| Compound | Symmetry | System | Theory | Remark | Surface energy [J/m²] | experimental value |
|---|---|---|---|---|---|---|
| stishovite (SiO2) | - | (100) surface plane, film thickness 4.2 Å | GGA-PBE | doubtful: it includes the strain energy of another functional's geometry | 1.03 | SiO2 (phase not stated): mean surface energy 0.2577 J/m² (powder, filler surface in air, sum of dispersion and polar components, gravimetric wetting measurement) |
| ordered PdGe0.5Si0.5 | Pmma, #51 | (100) surface plane, film thickness 9.8 Å | GGA-PBEsol | doubtful: it includes the strain energy of another functional's geometry | 0.88 | - |
| InSn | C2/m, #12 | (010) surface plane, film thickness 8.5 Å | WC | doubtful: it includes the strain energy of another functional's geometry | 0.53 | - |
| CaFCl | P63/mmc, #194 | (11-20) surface plane, film thickness 3.9 Å | r²SCAN | - | 0.43 | - |
| InGa2Sb3 | I-4m2, #119 | (100) surface plane, film thickness 4.4 Å | DFT-LDA | - | 0.52 | - |
| FeB-type HfSi | Pnma, #62 | (100) surface plane, film thickness 3.4 Å | GGA-PBEsol | - | 2.65 | - |
| Pb4S2SeTe | C2/m | (100) surface, 21.1 Å film | r²SCAN | - | 0.42 | - |
| L10 MnGa | P4/mmm, #123 | (110) surface plane, film thickness 15.3 Å | r²SCAN | doubtful: it includes the strain energy of another functional's geometry | 1.22 | - |
| bcc Au | - | (111) surface plane, film thickness 3.7 Å | GGA-PBE | doubtful: it includes the strain energy of another functional's geometry | 1.42 | Au (Fm-3m): mean surface energy 1.4 J/m² (solid-vapor) |
| Ga2AlPAs2 | Cm, #8 | (010) surface plane, film thickness 4.0 Å | SevenNet-l3i5 (machine-learned potential) | - | 0.54 | - |
| wurtzite AlAs | P63mc, #186 | (11-20) surface plane, film thickness 4.0 Å | PET-OMat-S (machine-learned potential) | - | 0.56 | - |
| K2PdCl6 | Fm-3m, #225 | (111) surface plane, film thickness 23.0 Å | PET-OMat-S+D3(BJ) (machine-learned potential) | - | 0.18 | - |
| θ-Al2O3 | - | (001) surface plane, film thickness 21.9 Å | GGA-PBEsol | - | 1.68 | Al2O3 (phase not stated): mean surface energy 0.905 J/m² (face) |
| Ni3Fe | Pmmn | (100) surface, 8.1 Å film | GGA-PBE | - | 2.00 | - |
| CaZn2As2 | P-3m1, #164 | (10-11) surface plane, film thickness 12.9 Å | PW91 | doubtful: it includes the strain energy of another functional's geometry | 0.80 | - |
| face-centered cubic Ni | - | (110) surface plane, film thickness 7.3 Å | EAM (force field) | - | 1.98 | Ni (Fm-3m): mean surface energy 2.28 J/m² (crystal-vapor) |